At the PBEsol ΔSCF on r²SCAN+rVV10 geometries level, a C atom (bonded to 3 H and C; 1.6 Å above the adsorbate-free surface's top heavy atom; one of 2 alike) of intact adsorbed GaEt3 on α-cristobalite SiO2(101) with 4.9 single silanols per nm² (coverage 0.61 per nm²) (remark: not checked against measurements) shows a core-level C 1s binding-energy shift (relative to C bonded to 3 H and C in gaseous GaEt3) of -0.98 eV.